tetragonal CaPdPtSi2 (space group I-4m2, no. 119) by DFT (r2SCAN) => colour CIELAB (L*) 81, colour CIELAB (a*) 1, colour CIELAB (b*) 18, colour CIELAB (C*) 18
FrPtP (space group P21/c) by r2SCAN+rVV10 => colour CIELAB (L*) 67, colour CIELAB (a*) 1, colour CIELAB (b*) 3, colour CIELAB (C*) 3
tetragonal Pt5SiSb (space group P4/mmm, no. 123) by DFT (r2SCAN) => colour CIELAB (L*) 81, colour CIELAB (a*) -1, colour CIELAB (b*) -1, colour CIELAB (C*) 1
tetragonal HfCuSi (space group P4/nmm, no. 129) by DFT (r2SCAN) => colour CIELAB (L*) 73, colour CIELAB (a*) -1, colour CIELAB (b*) 0.00, colour CIELAB (C*) 1
rhombohedral La3CoIn (space group R-3c, no. 167) by DFT (r2SCAN) => colour CIELAB (L*) 78, colour CIELAB (a*) -3, colour CIELAB (b*) 2, colour CIELAB (C*) 4
rhombohedral Sr2NiRuZn6 (space group R-3m, no. 166) by DFT (r2SCAN) => colour CIELAB (L*) 74, colour CIELAB (a*) -2, colour CIELAB (b*) 2, colour CIELAB (C*) 3
NiIr5 (space group Cmmm) by DFT (r2SCAN) => colour CIELAB (L*) 89, colour CIELAB (a*) 0.00, colour CIELAB (b*) 1, colour CIELAB (C*) 1
BaSrNi2P2 (space group P-3m1) by DFT (r2SCAN) => colour CIELAB (L*) 76, colour CIELAB (a*) -6, colour CIELAB (b*) 26, colour CIELAB (C*) 27
orthorhombic LaIrAs2 (space group Cmcm, no. 63) by DFT (r2SCAN) => colour CIELAB (L*) 73, colour CIELAB (a*) 1, colour CIELAB (b*) 1, colour CIELAB (C*) 2
orthorhombic Ta14WIr (space group Cmmm, no. 65) by DFT (r2SCAN) => colour CIELAB (L*) 78, colour CIELAB (a*) 1, colour CIELAB (b*) 1, colour CIELAB (C*) 2
monoclinic La4Sb2PTe (space group P2/m, no. 10) by r2SCAN+rVV10 => colour CIELAB (L*) 65, colour CIELAB (a*) -2, colour CIELAB (b*) -2, colour CIELAB (C*) 3
orthorhombic LaRh5P2 (space group Immm, no. 71) by DFT (r2SCAN) => colour CIELAB (L*) 79, colour CIELAB (a*) 1, colour CIELAB (b*) 1, colour CIELAB (C*) 1
Nb5Si4 (space group P63/mcm) by DFT (r2SCAN) => colour CIELAB (L*) 78, colour CIELAB (a*) 0.00, colour CIELAB (b*) 5, colour CIELAB (C*) 5
hexagonal MnNiGe (space group P-62m, no. 189) by DFT (r2SCAN) => colour CIELAB (L*) 75, colour CIELAB (a*) 1, colour CIELAB (b*) 0.00, colour CIELAB (C*) 1
Sc6Ni2Rh (space group Immm) by DFT (r2SCAN) => colour CIELAB (L*) 79, colour CIELAB (a*) 1, colour CIELAB (b*) 6, colour CIELAB (C*) 6
monoclinic Y4CPSe2 (space group P2/m, no. 10) by DFT (r2SCAN) => colour CIELAB (L*) 62, colour CIELAB (a*) -3, colour CIELAB (b*) 4, colour CIELAB (C*) 5